CoIr₆Al in P4/mmm, no. 123, on the lattice of CoCu6Al; r2SCAN; DOS within ~0.4 eV of EF: 0.588 states/eV per atom
CO2 in Pbcn, at 1.5 GPa; HSE06+D3; unit cell dimension a: 4.635 Å; unit-cell parameter b: 6.119 Å; cell length c: 5.692 Å; density: 1.811 g/cm^3; ⟨dNN⟩: 1.161 Å; minimum first-shell distance around O: 1.161 Å; vs experiment: CO2 (dry ice, Pa-3) at ambient pressure: density = 1560 kg/m³
Ta₂MoAl₇Co in Cm, no. 8; r2SCAN; density: 7.081 g/cm^3; ⟨dNN⟩: 2.630 Å; unit cell dimension a: 9.261 Å; unit-cell parameter b: 3.701 Å; cell length c: 9.952 Å; interaxial angle β in the conventional cell: 104.0 degrees
D022 VAl3 in I4/mmm, +2.4% shear strain between [100] and [001]; r2SCAN; DOS within ~0.2 eV of EF: 0.214 states/eV per atom; average Fermi velocity: 2.031 10⁵ m/s; E(ε) − E(0): 3.010 meV/atom; shear stress: 2.792 GPa
FePt₆Ni in P4/mmm, no. 123, +1% biaxial strain in the (001) plane; WC (remark: doubtful); spin polarization around the Fermi energy: -23.60 %
Lu₃O₈ in P6̄2m, no. 189, on the lattice of U3O8; SevenNet-0 (machine-learned potential); lowest ω_opt(Γ) (< 0 if imaginary): -135.5 cm^-1
ordered WSe₁.₂₅S₀.₇₅ in Cm, no. 8; r2SCAN+D3(BJ); hole effective mass (harmonic mean over directions): 0.765 m₀
C₅₂H₆₂Si₂ in P1̄, no. 2, at 3 GPa; r2SCAN+D3(BJ); maximum first-shell bond length around silicon: 1.881 Å; ΔV/V: -14.13 %
Sn₂Nb₂O₇ in C2/m, no. 12; HLE17; hole effective mass (harmonic mean over directions): 0.836 m₀
Nb in Im-3m; PBEsol; DOS within ~0.2 eV of EF: 1.528 states/eV per atom; average Fermi velocity: 5.614 10⁵ m/s
Al₆BAs₇ in R3m, no. 160; evGW0@r2SCAN; calculated VBM–CBM gap: 1.31 eV
AuAlSnSe₄ in P1, no. 1; PBEsol; calculated VBM–CBM gap: 0.00 eV
Cu3PSe4 in Pmn21, +3% uniaxial strain along [100], other dimensions held; r2SCAN; E(ε) − E(0): 5.480 meV/atom; uniaxial stress (tension positive): 2.988 GPa
BaCu₂SnS₄ in I222, no. 23, at 2 GPa; r2SCAN; V/N: 23.0 A^3/atom
KAg2TlSe2 in P-3m1; LDA; V/N: 24.3 A^3/atom
VTi₂NbO₈ in Cmm2, no. 35; r2SCAN; DOS within ~0.4 eV of EF: 0.279 states/eV per atom; spin polarization around the Fermi energy: 92.00 %; largest on-site spin moment: 1.694 μB